Computed values

Crystal & Case & Theory & Remark & Result \\
\hline
a-InGaO (In:Ga = 1:1) & In atom (bonded to 5 O; 3.71 Å from the defect) at an O vacancy (charge +2; the missing O was bonded to 2 In and 1 Ga; nearest metals In at 2.2 Å, In at 2.4 Å, Ga at 2.8 Å, Ga at 3.1 Å and Ga at 3.4 Å) & DFT (r2SCAN) & such values missed their lab check, which had only other elements; a learned potential made the glass; includes a lasting rearrangement of the glass & ¹¹⁵In C_Q -185 MHz; quadrupole asymmetry parameter η 0.18 \\
amorphous InGaZnO4 & In atom (bonded to 6 O; 2.85 Å from the defect) at interstitial H (charge +1; as a hydroxyl; nearest metals In at 2.6 Å, In at 2.6 Å, In at 2.8 Å, Ga at 3.3 Å and In at 3.3 Å) & HSE06 on r2SCAN geometries & such values missed their lab check, which had only other elements; a learned potential made the glass & ¹¹⁵In C_Q 231 MHz \\
amorphous indium gallium zinc oxide with an atomic ratio of In:Ga:Zn = 2:2:1 & In atom (bonded to 5 O; 3.98 Å from the defect) at interstitial H (charge -1; as H on metal; nearest metals Ga at 1.6 Å, In at 2.7 Å, Zn at 2.8 Å, In at 3.1 Å and Ga at 3.5 Å) & LAK on r2SCAN geometries & such values missed their lab check, which had only other elements; a learned potential made the glass; usually not the lowest form at this charge; includes a lasting rearrangement of the glass; the sign means little, as η is near 1 & ¹¹⁵In C_Q -151 MHz \\
amorphous In-Ga-Zn oxide (In:Ga:Zn = 1:2:1) & In atom (bonded to 5 O; 3.94 Å from the defect) at an O vacancy (charge 0; the missing O was bonded to 1 In, 2 Ga and 1 Zn; nearest metals Ga at 1.6 Å, In at 1.7 Å, Ga at 2.5 Å, Zn at 2.6 Å and In at 3.8 Å) & LAK on r2SCAN geometries & such values missed their lab check, which had only other elements; a learned potential made the glass & ¹¹⁵In C_Q 303 MHz \\
a-InZnO (In:Zn = 5:1) & In atom (bonded to 5 O at 2.10 to 2.15 Å), defect-free, quenched sample 1 & HSE06 on r2SCAN geometries & such values missed their lab check, which had only other elements; a learned potential made the glass & ¹¹⁵In C_Q 178 MHz \\
amorphous indium gallium zinc oxide with an atomic ratio of In:Ga:Zn = 5:1:3 & In atom (bonded to 5 O at 2.03 to 2.22 Å), defect-free, quenched sample 2 & LAK on r2SCAN geometries & such values missed their lab check, which had only other elements; a learned potential made the glass & ¹¹⁵In C_Q -212 MHz \\
amorphous indium gallium zinc oxide with an atomic ratio of In:Ga:Zn = 1:1:4 & In atom (bonded to 5 O and 1 H; to 6 O without the defect; 1.93 Å from the defect) at an O vacancy holding one H (charge +1; as H on metal; the missing O was bonded to 1 In and 2 Zn; nearest metals Zn at 1.8 Å, In at 2.0 Å, Zn at 3.0 Å, Zn at 3.1 Å and Ga at 3.1 Å) & HSE06 on r2SCAN geometries & such values missed their lab check, which had only other elements; a learned potential made the glass & ¹¹⁵In C_Q 85 MHz \\
amorphous indium gallium zinc oxide with an atomic ratio of In:Ga:Zn = 5:1:6 & In atom (bonded to 6 O; 2.65 Å from the defect) at interstitial H (charge -1; as H on metal; nearest metals Zn at 1.7 Å, Zn at 1.8 Å, In at 2.6 Å, In at 2.9 Å and Ga at 3.0 Å) & HSE06 on r2SCAN geometries & such values missed their lab check, which had only other elements; a learned potential made the glass; usually not the lowest form at this charge & ¹¹⁵In C_Q 284 MHz \\
amorphous indium gallium zinc oxide with an atomic ratio of In:Ga:Zn = 3:1:2 & In atom (bonded to 6 O at 2.14 to 2.32 Å), defect-free, quenched sample 6 & HSE06 on r2SCAN geometries & such values missed their lab check, which had only other elements; a learned potential made the glass & ¹¹⁵In C_Q -136 MHz \\
amorphous indium gallium zinc oxide with an atomic ratio of In:Ga:Zn = 4:1:1 & In atom (bonded to 6 O at 2.13 to 2.30 Å), defect-free, quenched sample 2 & HSE06 on r2SCAN geometries & such values missed their lab check, which had only other elements; a learned potential made the glass & ¹¹⁵In C_Q 168 MHz \\
a-InZnO (In:Zn = 1:1) & In atom (with a share of the trapped electrons; neighbours O at 2.13, 2.21, 2.29 and 2.36 Å; nearest metal Zn at 2.83 Å; 1.67 Å from the defect) at an O vacancy (charge 0; the missing O was bonded to 2 In and 1 Zn; nearest metals Zn at 1.7 Å, In at 1.7 Å, In at 2.1 Å, In at 3.2 Å and In at 3.4 Å) & LAK on r2SCAN geometries & such values missed their lab check, which had only other elements; a learned potential made the glass; the sign means little, as η is near 1 & ¹¹⁵In C_Q -188 MHz; quadrupole asymmetry parameter η 0.88 \\
a-InGaO (In:Ga = 1:2) & In atom (bonded to 5 O; 3.28 Å from the defect) at an O vacancy holding two H (charge 0; as two H on metals; the missing O was bonded to 4 Ga; nearest metals Ga at 1.6 Å, Ga at 2.1 Å, Ga at 2.3 Å, Ga at 2.3 Å and Ga at 3.2 Å) & LAK on r2SCAN geometries & such values missed their lab check, which had only other elements; a learned potential made the glass & ¹¹⁵In C_Q 153 MHz \\
amorphous In-Ga-Zn oxide (In:Ga:Zn = 3:1:1) & In atom (bonded to 6 O; 2.60 Å from the defect) at interstitial H (charge +1; as a hydroxyl; nearest metals In at 2.6 Å, Zn at 2.7 Å, In at 2.7 Å, Ga at 2.7 Å and In at 2.8 Å) & HSE06 on r2SCAN geometries & such values missed their lab check, which had only other elements; a learned potential made the glass & ¹¹⁵In C_Q 243 MHz \\
amorphous In-Ga-Zn oxide (In:Ga:Zn = 3:2:1) & In atom (bonded to 5 O at 2.00 to 2.51 Å), defect-free, quenched sample 1 & HSE06 on r2SCAN geometries & such values missed their lab check, which had only other elements; a learned potential made the glass & ¹¹⁵In C_Q -360 MHz \\
amorphous indium gallium zinc oxide with an atomic ratio of In:Ga:Zn = 2:1:3 & In atom (neighbours O at 2.11, 2.23, 2.24, 2.25 and 2.62 Å; H at 1.73 Å; nearest metal Ga at 3.12 Å; 1.73 Å from the defect) at interstitial H (charge -1; as H on metal; nearest metals In at 1.7 Å, Ga at 2.6 Å, Zn at 2.7 Å, Ga at 2.8 Å and Zn at 3.1 Å) & LAK on r2SCAN geometries & such values missed their lab check, which had only other elements; a learned potential made the glass; usually not the lowest form at this charge; includes a lasting rearrangement of the glass & ¹¹⁵In C_Q -466 MHz; quadrupole asymmetry parameter η 0.38 \\
am-In$_{2}$O$_{3}$ & In atom (bonded to 6 O at 2.10 to 2.59 Å), defect-free, quenched sample 3 & r2SCAN with semicore states & such values missed their lab check, which had only other elements; a learned potential made the glass & ¹¹⁵In C_Q -273 MHz \\
amorphous In-Ga oxide (In:Ga = 2:1) & In atom (bonded to 5 O; 2.87 Å from the defect) at interstitial H (charge -1; as H on metal; nearest metals Ga at 1.8 Å, In at 1.8 Å, In at 2.9 Å, Ga at 3.0 Å and Ga at 3.3 Å) & DFT (r2SCAN) & such values missed their lab check, which had only other elements; a learned potential made the glass; usually not the lowest form at this charge & ¹¹⁵In C_Q 273 MHz; quadrupole asymmetry parameter η 0.30 \\
amorphous indium gallium zinc oxide with an atomic ratio of In:Ga:Zn = 2:1:1 & In atom (bonded to 6 O at 2.11 to 2.53 Å), defect-free, quenched sample 1 & LAK on r2SCAN geometries & such values missed their lab check, which had only other elements; a learned potential made the glass & ¹¹⁵In C_Q -174 MHz \\
amorphous In-Zn oxide (In:Zn = 1:3) & In atom (bonded to 5 O; 3.83 Å from the defect) at an O vacancy holding one H (charge +1; as H on metal; the missing O was bonded to 2 In and 2 Zn; nearest metals In at 2.1 Å, Zn at 2.2 Å, In at 2.5 Å, Zn at 2.7 Å and Zn at 2.7 Å) & DFT (r2SCAN) & such values missed their lab check, which had only other elements; a learned potential made the glass & ¹¹⁵In C_Q 215 MHz; quadrupole asymmetry parameter η 0.70 \\
amorphous In-Zn oxide (In:Zn = 2:1) & In atom (bonded to 6 O at 2.10 to 2.36 Å), defect-free, quenched sample 2 & LAK on r2SCAN geometries & such values missed their lab check, which had only other elements; a learned potential made the glass & ¹¹⁵In C_Q 208 MHz \\
amorphous indium gallium zinc oxide with an atomic ratio of In:Ga:Zn = 2:3:1 & In atom (with a share of the trapped electrons; neighbours O at 2.13, 2.21, 2.22 and 2.42 Å; nearest metal Ga at 2.69 Å; 2.03 Å from the defect) at an O vacancy (charge 0; the missing O was bonded to 1 In, 1 Ga and 1 Zn; nearest metals Ga at 1.4 Å, Zn at 2.0 Å, In at 2.0 Å, In at 3.3 Å and Zn at 3.4 Å) & HSE06 on r2SCAN geometries & such values missed their lab check, which had only other elements; a learned potential made the glass; the sign means little, as η is near 1 & ¹¹⁵In C_Q -300 MHz; quadrupole asymmetry parameter η 0.92 \\
amorphous indium gallium zinc oxide with an atomic ratio of In:Ga:Zn = 10:1:1 & In atom (with a share of the trapped electrons; neighbours O at 2.11, 2.14, 2.26 and 2.27 Å; nearest metal In at 3.11 Å; 1.75 Å from the defect) at an O vacancy holding one H (charge -1; as H on metal; the missing O was bonded to 4 In; nearest metals In at 1.7 Å, In at 1.9 Å, In at 2.2 Å, In at 3.1 Å and In at 3.7 Å) & LAK on r2SCAN geometries & such values missed their lab check, which had only other elements; a learned potential made the glass; it may ionize in a larger cell; metals trap two of the electrons, and in HSE06 such forms are almost never as stable as charge +1 & ¹¹⁵In C_Q 320 MHz; quadrupole asymmetry parameter η 0.80 \\
amorphous indium gallium zinc oxide with an atomic ratio of In:Ga:Zn = 2:1:2 & In atom (bonded to 6 O at 2.08 to 2.50 Å), defect-free, quenched sample 3 & DFT (r2SCAN) & such values missed their lab check, which had only other elements; a learned potential made the glass & ¹¹⁵In C_Q 211 MHz; quadrupole asymmetry parameter η 0.72 \\
amorphous indium gallium zinc oxide with an atomic ratio of In:Ga:Zn = 4:2:3 & In atom (bonded to 6 O; 3.50 Å from the defect) at an O vacancy (charge 0; the missing O was bonded to 2 In and 1 Ga; nearest metals Ga at 1.6 Å, In at 1.8 Å, In at 1.9 Å, In at 3.1 Å and Ga at 3.3 Å) & HSE06 on r2SCAN geometries & such values missed their lab check, which had only other elements; a learned potential made the glass & ¹¹⁵In C_Q 114 MHz \\